Crystal, Space group, Case, Theory, Remark, Result
otherwise clean GaAs(001)-β2(2×4), -, "reaction AsH3(g) + CH3* → AsH2* + CH4(g) (exchange with a surface group; the molecule's H atom bonds to the surface group's C atom, and the rest of the molecule stays on the surface) at a surface Ga atom at the trench's edge, a neighbouring As bears H, 2.55 nm² cell", RPBE//r2SCAN+rVV10, not checked against measurements, "reactant adsorption energy (negative if bound) 0.00 eV; energy change on going from the separated reactants to the separated products -0.22 eV; energy of reaction from isolated reactants to adsorbed products, before any product desorbs -0.08 eV; desorption energy of the gaseous product -0.14 eV"
surface step cyclo[CH(SiCl3)CHCHCHCH]* → cyclo[CH(SiCl2)CHCHCHCH]* + Cl* on the Si-terminated C54-TiSi2(111) surface, -, -, rev-vdW-DF2, this method missed its lab check, forward activation barrier from the adsorbed reactant 0.98 eV; apparent activation energy relative to the gas-phase reactant 0.20 eV
"hydroxylated anatase TiO2(001), with 4.7 terminal OH per nm²", -, "O atom (in ClMoO2; bonded to Mo, and to Ti of the surface) of the adsorbed product of the step O-H* + MoO2Cl2 → O-MoO2Cl* + HCl, coverage 0.78 per nm²", PBEsol ΔSCF on r2SCAN+rVV10 geometries, not checked against measurements; the real surface's full reconstruction is left out; the product may have lower forms, O 1s core-level shift with respect to Mo-bound O in gaseous MoO2Cl2 -2.23 eV
amorphous Al2O3 (7.2 F nm⁻²), -, "reaction Al* + F* + C2H6(g) → Al(C2H5)* + HF(g) at a top Al atom (originally bonded to 2 O and 2 F), periodic surface cell, 1.11 nm² in area", HSE06-D3(BJ)//r2SCAN+rVV10, "not checked against measurements; one patch of a glass that a learned potential made; the surface is metastable, as it has a lower form", ΔE of ligand uptake 1.79 eV
gas-phase electron-impact dissociative ionization e + SiClBr2 → SiBr2⁺ + Cl + 2e, -, -, r2SCAN-D4//ωB97X-D3(BJ), not checked against measurements, thermochemical onset at 0 K 12.13 eV
monoclinic (P21/c) ZrO2 with Gd on 12.5% of the cation sites and compensating vacancies on 3.12% of the O sites, -, "stress-free, one quasi-random Zr28Gd4O62 cell", r2SCAN+rVV10, -, "Z*(Gd), mean 4.01 e; Z*(Zr), mean 5.24 e; Z*(O), mean -2.62 e"
"InGaZnO4 (amorphous, bare surface)", -, "Ta atom (in C8H24N4Ta; bonded to 4 N, and to O of the surface) of the adsorbed product of the step Ta(NMe2)5 → Ta(NMe2)4* + NMe2*, adsorbed at a surface density of 0.86 × 10¹⁴ per cm²", HSE06 ΔSCF on r2SCAN+rVV10 geometries, "its lab check passed, but had no case like this; one small patch, and a learned potential made the glass; its calibration, in a metal, may not carry over; the product may have lower forms; less sure for a transition metal in a compound", Ta 4f7/2 XPS binding energy referred to the vacuum level of the surface before adsorption and calibrated to a single measured peak 30.80 eV
"strontium-doped Hf0.5Zr0.5O2 in the polar Pca2_1 phase, Sr on 3.12% of cation sites with compensating V_O on 1.56% of O sites", -, "zero stress, one Zr16Hf15SrO63 SQS supercell, coherent switching, oxygen moving across the cation planes, Pbcm pathway", r2SCAN+rVV10, -, average displacement of the anions with respect to the cations 0.690 Å; average dynamical charge per anion along the switching path -2.02 e
splitting of surface-bound O3 into surface-bound O2 and one oxygen adatom on iridium (111) precovered with methylcyclopentadienyl at an areal density of 1.2 nm⁻², -, slab area 1.61 × 10⁻¹⁴ cm² per cell, harmonic transition-state theory on r2SCAN+rVV10//rev-vdW-DF2, "the same calculation in rev-vdW-DF2 missed its lab check on clean surfaces' barriers; an adsorbed state may be short-lived; it may split as it lands; no saddle, as the path falls straight to the products", base-10 logarithm of the forward reaction rate constant in s⁻¹ at 200 °C 12.5; base-10 logarithm of the forward reaction rate constant in s⁻¹ at 300 °C 12.4; base-10 logarithm of the forward reaction rate constant in s⁻¹ at 400 °C 12.3
[SrCl(OH)(H2O)5] in water, -, "distorted pentagonal bipyramidal, singlet", B3LYP-D4/C-PCM with no outer waters, -, Sr–Cl bond length 2.847 Å; shortest Sr–O(aqua) bond length 2.580 Å; maximum Sr–O(water) bond length 2.673 Å; Sr–OH distance 2.594 Å
monoclinic HfO2, P21/c, "Co on Hf's site, charge -2, spin 3/2, about C1 symmetry, nucleus: O with 3 Hf at 2.09 to 2.20 Å and 1 Co at 2.27 Å, 2.27 Å from the atom with the most spin", r2SCAN on HSE06 geometries, -, e²qQ/h for ¹⁷O 0.40 MHz; Voronoi spin population of the atom 0.036 electrons
initially unpassivated platinum (111) surface with bromine adsorbed to an areal density of 15.0 atoms/nm², -, "periodic surface cell, 0.80 nm² in area", r2SCAN+rVV10, "a rebuilt layer, which a real surface needn't reach; from a provisional projection; r2SCAN+rVV10's magnetism here may be an artefact", "Br-Pt ICOHP (avg.), added Br attached to 1 Pt -2.75 eV; ICOBI-derived mean bond order of Br–Pt bonds formed by added Br having 1 Pt in the first coordination shell 0.54"